Simulation summary

SrLaAuSi3 (Fmmm, #69), neutral missing gold atom, gold-rich environment by DFT-r2SCAN => energy of formation 1.9 eV